First-principles data

Calculations on orthorhombic ordered Hf₂Sb₀.₅As₀.₅ (space group Cmcm, orthorhombic) with SG4 (remark: doubtful: it includes the strain energy of another functional's geometry) yield an energy relative to the composition-weighted average of Hf₂As and Hf₂Sb in their I4/mmm forms of 36.78 meV atom⁻¹.